Calculated properties

| Formula | Case | Theory | Remark | Result |
|---|---|---|---|---|
| hydroxylated hexagonal La2O3(0001), with 10.0 OH per nm² | reaction MoO2Cl2 → MoO2Cl* + Cl* at a full inhibitor layer of butanethiol (bound by BuSH + OH* → C4H9S* + H2O; 5.8 per nm²), 1.20 nm² cell | HSE06-D3(BJ)//r2SCAN+rVV10 | not checked against measurements; includes a rearrangement of the surface; other bonds change too; the slab has a lower form; the surface has many forms, and lower ones may exist | final-state energy with products adsorbed, relative to reactants at infinite separation 0.84 eV |
| (2×1)-O/Mo(110) with 1/2 ML of O at 3-fold sites | reaction [C6H6N]* + MoO2Cl2 → Cl* + [C6H6N]MoO2Cl at a full inhibitor layer of aniline (bound by aniline → C6H6N* + ½ H2; 3.9 per nm²), less one molecule per cell,, 1.82 nm² cell | rev-vdW-DF2//r2SCAN+rVV10 | not checked against measurements | overall reaction energy, separated reactants to separated products 0.39 eV |
| Si0.5Ge0.5(100), with OH on each dimer's Si and H on its Ge, on alternate sides of the row | reaction O-H* + MoO2Cl2 → O-MoO2Cl* + HCl, 1.22 nm² cell | rev-vdW-DF2//r2SCAN+rVV10 | not checked against measurements; one random arrangement of the alloy | final-state energy with products adsorbed, relative to reactants at infinite separation -0.46 eV; overall reaction energy, separated reactants to separated products -0.37 eV; reaction energy for desorption of the gaseous product 0.09 eV |
| NH-covered TiN(111) with one group on every site that the next nitrogen layer would occupy | reaction N-H* + RuCp2 → N-Ru(C5H5)* + CpH (RuCp2 = bis(cyclopentadienyl)ruthenium), 0.93 nm² cell | RPBE//r2SCAN+rVV10 | not checked against measurements | overall reaction energy, separated reactants to separated products 1.49 eV |
| W(110), with half a layer of O in threefold hollows (2×1) | reaction Ru(EtCp)2 → Ru(EtCp)* + EtCp* (Ru(EtCp)2 = bis(ethylcyclopentadienyl)ruthenium), 1.13 nm² cell | r2SCAN+rVV10 | not checked against measurements | ΔE$_{rxn}$ (separated reactants → adsorbed products, surface annealed) -1.91 eV |
| amorphous SiO2 with 4.1 OH per nm² | reaction O-[C10H23Si]* + HfCp(NMe2)3 → O-Hf(C5H5)(NMe2)2* + [C10H23Si]NMe2 (HfCp(NMe2)3 = (cyclopentadienyl)tris(dimethylamido)hafnium) at a full inhibitor layer of (dimethylamino)dimethyl(octyl)silane (bound by SiMe2(nOct)(NMe2) + H* → SiC10H23* + C2H7N; 2.8 per nm²), 1.45 nm² cell | r2SCAN+rVV10 | not checked against measurements; a spectator ligand has slipped on or left its metal; one patch of a glass that a learned potential made; the slab has a lower form | final-state energy with products adsorbed, relative to reactants at infinite separation 2.08 eV |
| NH$_2$- and H-passivated Si(100)-(2×1) with one of each on every dimer and the NH$_2$ groups lined up on a single side of the row | reaction N-H* + Hf(NMe2)4 → N-Hf(NMe2)3* + HNMe2 (Hf(NMe2)4 = tetrakis(dimethylamido)hafnium) at a full inhibitor layer of butanethiol (bound by BuSH + NH2* → C4H9S* + NH3; 3.4 per nm²), less one molecule per cell,, 1.18 nm² cell | HSE06-D3(BJ)//r2SCAN+rVV10 | not checked against measurements | final-state energy with products adsorbed, relative to reactants at infinite separation -0.35 eV |
| bare Ru(0001) | reaction Cu(dmap)2 → C10H23CuN2O2* + H* (by C-H scission; Cu(dmap)2 = bis(1-dimethylamino-2-propoxo)copper), 1.57 nm² cell | RPBE//r2SCAN+rVV10 | not checked against measurements; other bonds change too | final-state energy with products adsorbed, relative to reactants at infinite separation -1.06 eV |
| clean Cu(111) | reaction HfCl4 → HfCl4* (between the inhibitors) at a full inhibitor layer of phenylphosphonic acid (bound by PhPO3H2 → PC6H6O3* + ½ H2; 4.7 per nm²), less one molecule per cell,, 1.48 nm² cell | optB88-vdW//r2SCAN+rVV10 | not checked against measurements; the inhibitors move aside, over an unknown barrier | final-state energy with products adsorbed, relative to reactants at infinite separation -2.03 eV |
| clean Ta(110) | reaction Hf(NMe2)4 → HfC6H18N3* + C2H5N* + H* (in which further bonds part too; Hf(NMe2)4 = tetrakis(dimethylamido)hafnium), 1.23 nm² cell | RPBE//r2SCAN+rVV10 | not checked against measurements | final-state energy with products adsorbed, relative to reactants at infinite separation -1.75 eV |
| amorphous MoO$_3$ with an OH density of 4.1 nm⁻², as a model of native Mo oxide | reaction O-H* + Hf(NMe2)4 → O-Hf(NMe2)3* + HNMe2 (Hf(NMe2)4 = tetrakis(dimethylamido)hafnium) at a full inhibitor layer of butylphosphonic acid (bound by BuPO3H2 + OH* → PC4H10O3* + H2O; 3.4 per nm²), less one molecule per cell,, 1.46 nm² cell | r2SCAN+rVV10 | not checked against measurements; a structure isn't fully relaxed; one patch of a glass that a learned potential made; the reference layer relaxed to a lower form | overall reaction energy, separated reactants to separated products -2.04 eV |
| amorphous WO3 with 4.1 OH per nm² (a model of tungsten's native oxide), carrying the product of O-H* + Ru(cymene)(chd) → O-Ru(chd)(cymene·H)* | reaction Ru(chd)(cymene·H)* + H2 → Ru(cymene·H)(H2)* + chd, 1.46 nm² cell | optB88-vdW//r2SCAN+rVV10 | not checked against measurements; one patch of a glass that a learned potential made | overall reaction energy, separated reactants to separated products 0.93 eV |
| amorphous HfO$_2$ with 6.7 OH per 100 Å² of surface | reaction O-H* + SiH3Cl → O-SiH3* + HCl, 1.19 nm² cell | r2SCAN+rVV10 | not checked against measurements; one patch of a glass that a learned potential made | E(separated products) − E(separated reactants), with the surface annealed -0.30 eV |
| AlN(0001), with NH2 on three in four of the top Al atoms and NH3 on the rest, carrying the product of N-H* + Ru(EtCp)(dmpd) → N-Ru(EtCp)* + Hdmpd | reaction Ru(EtCp)* + H2 → RuH* + EtCpH, 1.00 nm² cell | r2SCAN+rVV10 | not checked against measurements; the polar slab has an unscreened field; the precursor's own reaction is doubtful | final-state energy with products adsorbed, relative to reactants at infinite separation 0.85 eV |
| hydroxylated wurtzite ZnO(0001), with 5.6 bridging OH per nm² | reaction O-H* + HfCl4 → O-HfCl3* + HCl at a full inhibitor layer of (dimethylamino)trimethylsilane (bound by SiMe3(NMe2) + H* → SiC3H9* + C2H7N; 2.8 per nm²), 1.44 nm² cell | ωB97M-V//r2SCAN+rVV10 | not checked against measurements; a surface atom is drawn up, over an unknown barrier; other bonds change too; the polar slab has an unscreened field | overall reaction energy, separated reactants to separated products -1.04 eV |
| amorphous Al$_2$O$_3$ carrying chemisorbed O-Ru(EtCp)* (from Ru(EtCp)(NC4H4) + O-H*, pyrrole eliminated), 7.2 OH per nm² | reaction Ru(EtCp)* + H2 → RuH* + EtCpH, 1.11 nm² cell | rev-vdW-DF2//r2SCAN+rVV10 | not checked against measurements; one patch of a glass that a learned potential made; the precursor's own reaction is doubtful; the reference surface relaxed to a lower form; the slab has a lower form | overall reaction energy, separated reactants to separated products 3.79 eV; E(separated products) − E(separated reactants), with the surface annealed 3.24 eV |
| clean Co(0001) | reaction Ru(acac)2(CO)2 → C12H13O6Ru* + H* (by C-H scission; Ru(acac)2(CO)2 = bis(acetylacetonato)dicarbonylruthenium), 1.47 nm² cell | r2SCAN+rVV10 | not checked against measurements | ΔE$_{rxn}$ (separated reactants → adsorbed products, surface annealed) -2.82 eV |
| bare TiSi$_2$ (C54) (001) | reaction Hf(MeCp)2Me2 → C14H19Hf* + H* (by C-H scission; Hf(MeCp)2Me2 = dimethylbis(methylcyclopentadienyl)hafnium), 1.57 nm² cell | RPBE//r2SCAN+rVV10 | not checked against measurements; other bonds change too; the slab has a lower form | final-state energy with products adsorbed, relative to reactants at infinite separation 1.04 eV |
| bare W-terminated WC(0001) | reaction Ru(tmm)(CO)3 → Ru(tmm)(CO)2* + CO* (Ru(tmm)(CO)3 = tricarbonyl(trimethylenemethane)ruthenium), 0.88 nm² cell | RPBE//r2SCAN+rVV10 | not checked against measurements | final-state energy with products adsorbed, relative to reactants at infinite separation -2.88 eV |
| native cobalt oxide, modelled as wurtzite CoO(0001) with 5.7 bridging OH/nm² | reaction Ru(acac)2(CO)2 → RuC12H14O6* (in which the surface's O-H bond parts; Ru(acac)2(CO)2 = bis(acetylacetonato)dicarbonylruthenium), 1.40 nm² cell | r2SCAN+rVV10 | not checked against measurements | final-state energy with products adsorbed, relative to reactants at infinite separation -1.44 eV |
| bare cubic TaN(100), distorted | reaction HfCpCl3 → C5H4Cl3Hf* + H* (by C-H scission, on the surface's metal atoms; HfCpCl3 = trichloro(cyclopentadienyl)hafnium), 1.54 nm² cell | rev-vdW-DF2//r2SCAN+rVV10 | not checked against measurements; a structure isn't fully relaxed; its electronic state is in doubt; the ideal slab's distortion is peculiar to this cell | final-state energy with products adsorbed, relative to reactants at infinite separation -3.48 eV |
| bare Rh(111) | reaction Ru(tmm)(CO)3 → C7H5O3Ru* + H* (by C-H scission; Ru(tmm)(CO)3 = tricarbonyl(trimethylenemethane)ruthenium), 0.99 nm² cell | RPBE//r2SCAN+rVV10 | not checked against measurements; its electronic state is in doubt; other bonds change too; r2SCAN+rVV10's magnetism here may be an artefact | ΔE$_{rxn}$ (separated reactants → adsorbed products, surface annealed) -0.93 eV |
| amorphous TiO$_2$ with 4.1 OH per 100 Å² of surface | reaction O-H* + Ru(EtCp)(dmpd) → O-Ru(EtCp)* + Hdmpd (Ru(EtCp)(dmpd) = (2,4-dimethylpentadienyl)(ethylcyclopentadienyl)ruthenium), 1.46 nm² cell | r2SCAN+rVV10 | not checked against measurements; one patch of a glass that a learned potential made | E(separated products) − E(separated reactants), with the surface annealed 0.20 eV |
| bare NiAl(110) surface | reaction Hf(MeCp)2Me(OMe) → Hf(MeCp)2(OMe)* + Me* (Hf(MeCp)2Me(OMe) = methoxo(methyl)bis(methylcyclopentadienyl)hafnium), 0.92 nm² cell | optB88-vdW//r2SCAN+rVV10 | not checked against measurements | ΔE$_{rxn}$ (separated reactants → adsorbed products, surface annealed) -0.95 eV |